Simulation summary

Compound  Case  Theory  Remark  ΔEel for the reaction [eV]  Gibbs free energy of reaction at 200 °C and 1 bar partial pressure of each gas [eV]  Gibbs free energy of reaction at 300 °C and 1 bar partial pressure of each gas [eV]  Gibbs free energy of reaction at 400 °C and 1 bar partial pressure of each gas [eV]
the reaction Ru(C6H6)(chd)(g) + AlH(CH3)2(g) → RuAl(s) + 2 C6H6(g) + 1/2 H2(g) + 2 CH4(g)  chd: 1,3-cyclohexadiene  optB88-vdW//rev-vdW-DF2  this method missed its lab check, putting depositions too far uphill  -4.08  -5.40  -5.67  -5.93
reaction Sc(N(CH3)2)3(g) + SiH4(g) → ScSi(s) + CH3NCH2(g) + 2 HCN(g) + 7/2 H2(g) + 2 CH4(g)  -  rev-vdW-DF2  this method missed its lab check, putting depositions too far uphill  2.81  -1.97  -2.82  -3.67
reaction TiCpCl3(g) + 7/2 SiH3N(CH3)2(g) → TiSi2(s) + CpH(g) + 7/2 CH3NCH2(g) + 3/2 SiCl2(g) + 13/2 H2(g)  -  RPBE//rev-vdW-DF2  this method missed its lab check, putting depositions too far uphill  6.87  1.11  0.09  -0.94
overall reaction 5 MoOCl4(g) + 13 SiH4(g) → Mo5Si3(s) + 5 SiCl4(g) + 5 SiO(g) + 26 H2(g)  -  RPBE//rev-vdW-DF2  this method missed its lab check, putting depositions too far uphill  -6.65  -17.06  -19.02  -21.04
the reaction Ti(N(CH3)2)3Cp(g) + 4 Al(CH3)3(g) + 9/2 H2(g) → Al3Ti(s) + AlCp(g) + 3 HCN(g) + 15 CH4(g)  -  optB88-vdW//rev-vdW-DF2  this method missed its lab check, putting depositions too far uphill  -2.07  -7.03  -8.10  -9.13
the reaction ZrF4(g) + 4 SiH3N(CH3)2(g) → ZrSi2(s) + 4 CH3NCH2(g) + 2 SiF2(g) + 8 H2(g)  -  optB88-vdW//rev-vdW-DF2  this method missed its lab check, putting depositions too far uphill  8.07  1.70  0.58  -0.55
reaction 3/2 Al(C2H5)3(g) + IrCl(CO)3(g) → IrAl(s) + 1/2 Al(C2H5)Cl2(g) + 2 C2H4(g) + 2 C2H6(g) + 3 CO(g)  -  rev-vdW-DF2  this method missed its lab check, putting depositions too far uphill  -0.77  -4.05  -4.68  -5.30
reaction SiH(CH3)3(g) → SiC(s) + H2(g) + 2 CH4(g)  -  RPBE//rev-vdW-DF2  not checked against measurements  -0.05  -1.16  -1.35  -1.54
the reaction Co(Me-amd)2(g) + 2/3 Si3H8(g) → CoSi2(s) + 2 CH3CHNCH3(g) + 2 HCN(g) + 11/3 H2(g)  Me-amd: N,N'-dimethylacetamidinate  RPBE//rev-vdW-DF2  this method missed its lab check, putting depositions too far uphill  0.38  -3.77  -4.51  -5.25
reaction MoO2Cl2(g) + 5 SiH2I2(g) → MoSi2(s) + SiCl2(g) + 2 SiO(g) + 5/2 H2(g) + 5 HI(g) + 5 I(g)  -  rev-vdW-DF2  this method missed its lab check, putting depositions too far uphill  13.42  7.90  6.83  5.76
the reaction MoCp(CO)2(NO)(g) + 4 O2(g) → Mo(s) + 4 CO2(g) + 3 CO(g) + 5/2 H2(g) + 1/2 N2(g)  -  optB88-vdW//rev-vdW-DF2  this method missed its lab check, putting depositions too far uphill  -14.34  -17.97  -18.62  -19.27
reaction 22 HfSi(s) + Hf(N(CH3)2)4(g) → 11 HfSi2(s) + 8 HfC(s) + 4 HfN(s) + 12 H2(g)  -  rev-vdW-DF2  this method missed its lab check, putting depositions too far uphill  -8.68  -17.32  -18.51  -19.75
the reaction ZrCl4(g) + 13/6 [AlI3]2(g) + 13/2 H2(g) → ZrAl3(s) + 4/3 AlCl3(g) + 13 HI(g)  -  r2SCAN+rVV10//rev-vdW-DF2  this method missed its lab check, putting depositions too far uphill  14.27  10.54  9.85  9.19
reaction 3/2 [RhCl(CO)2]2(g) + 8 SiH2I2(g) → Rh3Si4(s) + 4 SiI4(g) + 6 CO(g) + 13/2 H2(g) + 3 HCl(g)  -  optB88-vdW//rev-vdW-DF2  this method missed its lab check, putting depositions too far uphill  0.02  -5.76  -6.85  -7.93
the reaction Ni(EtCp)2(g) + 2 SiH2Cl2(g) → NiSi2(s) + 2 cyclo[C(CHCH3)CHCHCHCH](g) + H2(g) + 4 HCl(g)  -  RPBE//rev-vdW-DF2  this method missed its lab check, putting depositions too far uphill  2.95  0.09  -0.42  -0.95
reaction Cu(hfac)(vtms)(g) + 1/2 CH3CH(CH3)OH(g) → Cu(s) + Hhfac(g) + vtms(g) + 1/2 CH3C(CH3)O(g)  Hhfac: hexafluoroacetylacetone (enol), hfac: hexafluoroacetylacetonate, vtms: vinyltrimethylsilane, SiC5H12  optB88-vdW//rev-vdW-DF2  this method missed its lab check, putting depositions too far uphill  0.42  -0.57  -0.75  -0.94
the reaction Ru(acac)2(CO)2(g) + 3/2 HCHO(g) → Ru(s) + 3 C2H2(g) + 15/2 CO(g) + 11/2 H2(g)  acac: acetylacetonate  optB88-vdW//rev-vdW-DF2  this method missed its lab check, putting depositions too far uphill  15.85  4.68  2.73  0.78
Nb(CH3O)5(gas) + 2 SiCl4(gas) + (3/2) H2(gas) → NbSi2(solid) + 5 HCHO(gas) + 8 HCl(gas)  -  RPBE//rev-vdW-DF2  this method missed its lab check, putting depositions too far uphill  11.98  5.22  4.02  2.82
the reaction Ir(hfac)(CO)2(g) + 3/4 AlH3(N(CH3)3)(g) → Ir(s) + 3/4 AlH2(hfac)(g) + 1/2 CF3CHO(g) + 3/4 N(CH3)3(g) + 1/8 C2H4(g) + 2 CO(g)  hfac: hexafluoroacetylacetonate  optB88-vdW//rev-vdW-DF2  this method missed its lab check, putting depositions too far uphill  0.69  -1.22  -1.58  -1.95
reaction Mo((CH3)3CN)2(N(CH3)2)2(g) + 2 NH3(g) → MoN(s) + 2 CH3C(CH2)CH3(g) + 4 HCN(g) + 8 H2(g) + 1/2 N2(g)  -  r2SCAN+rVV10//rev-vdW-DF2  this method missed its lab check, putting depositions too far uphill  10.56  0.97  -0.60  -2.19
the reaction 7/2 W(s) + SiH(CH3)3(g) → 1/2 WSi2(s) + 3 WC(s) + 5 H2(g)  -  optB88-vdW//rev-vdW-DF2  not checked against measurements  0.62  -2.13  -2.52  -2.91
the reaction NiCp(NO)(g) + 5/2 H2(g) → Ni(s) + 5/2 C2H4(g) + NO(g)  -  r2SCAN+rVV10//rev-vdW-DF2  this method missed its lab check, putting depositions too far uphill  0.61  0.46  0.37  0.28
reaction HfBr4(g) + 3 SiH3CH3(g) → HfSi(s) + 2 SiBr2(g) + 3 H2(g) + 3 CH4(g)  -  optB88-vdW//rev-vdW-DF2  this method missed its lab check, putting depositions too far uphill  2.89  0.66  0.21  -0.25
the reaction 19/7 Mo5Si3(s) + Mo((CH3)3CN)2(N(CH3)2)2(g) → 18/7 MoSi2(s) + Si3N4(s) + 12 MoC(s) + 15 H2(g)  -  r2SCAN+rVV10//rev-vdW-DF2  this method missed its lab check, putting depositions too far uphill  -2.81  -12.99  -14.38  -15.83
reaction of 4 Ti(CH3)Cl3 with one Al(CH3)3, both gaseous, to give solid TiAl plus 3 TiCl4 and 7 CH3 in the gas phase  -  RPBE//rev-vdW-DF2  this method missed its lab check, putting depositions too far uphill  10.98  7.46  6.84  6.24
reaction Pt(CH3)2(cod)(g) + 5/2 chd(g) → Pt(s) + 7/2 C6H6(g) + C2H4(g) + C2H2(g) + 11/2 H2(g)  chd: 1,3-cyclohexadiene, cod: 1,5-cyclooctadiene  rev-vdW-DF2  this method missed its lab check, putting depositions too far uphill  2.83  -3.16  -4.15  -5.15
reaction CoH(PF3)4(g) + 7/6 (CH3)2NNH2(g) → Co(s) + 4 PF3(g) + HCN(g) + 4/3 CH4(g) + 4/3 NH3(g)  -  rev-vdW-DF2  this method missed its lab check, putting depositions too far uphill  1.35  -3.18  -4.04  -4.89
reaction Ni(iPr-dad)2(g) + Al(CH3)3(g) + 3/2 H2(g) → NiAl(s) + 2 iPr-dad(g) + 3 CH4(g)  iPr-dad: 1,4-diisopropyl-1,4-diazabutadiene  optB88-vdW//rev-vdW-DF2  this method missed its lab check, putting depositions too far uphill  -2.18  -3.07  -3.29  -3.50
reaction Cu(hfac)(vtms)(g) + 11/6 [AlH(CH3)2]3(g) → CuAl2(s) + AlH2(hfac)(g) + 5/2 Al(CH3)3(g) + vtms(g) + 7/2 CH4(g)  hfac: hexafluoroacetylacetonate, vtms: vinyltrimethylsilane, SiC5H12  r2SCAN+rVV10//rev-vdW-DF2  this method missed its lab check, putting depositions too far uphill  -1.43  -4.74  -5.42  -6.08
W(CH3)6(g) + (3/4) (CH3)3CNH2(g) = W(s) + 3 CH3CH2CH3(g) + (3/4) NH3(g)  -  r2SCAN+rVV10//rev-vdW-DF2  this method missed its lab check, putting depositions too far uphill  -5.17  -6.28  -6.54  -6.79
reaction Rh(acac)(CO)2(g) + 9/2 chd(g) → Rh(s) + 9/2 C6H6(g) + 4 CO(g) + 2 H2(g) + 3 CH4(g)  acac: acetylacetonate, chd: 1,3-cyclohexadiene  r2SCAN+rVV10//rev-vdW-DF2  this method missed its lab check, putting depositions too far uphill  0.73  -5.20  -6.25  -7.30
reaction 19 HfSi(s) + HfCp2Cl2(g) → 19/2 HfSi2(s) + 10 HfC(s) + 1/2 HfCl4(g) + 5 H2(g)  -  optB88-vdW//rev-vdW-DF2  this method missed its lab check, putting depositions too far uphill  -6.10  -10.06  -10.57  -11.12